Computed values

Task: estimate the DFT-HSE06 result for the (001) surface of Pr(HF)(BF4)2F (P21/m) (ending in 2 F (out of HF3) over B, F, F, HF (out of HF3) and F, from the bulk band edges) (remark: 4f levels left out).
Answer: ionization potential 13.4 eV

Q: What does DFT-HSE06 give for the (0001) surface of Mg2Ga2Se3S2 (P-3m1) (ending in Se over Ga, from the bulk band edges)?
A: The ionization potential is 5.3 eV.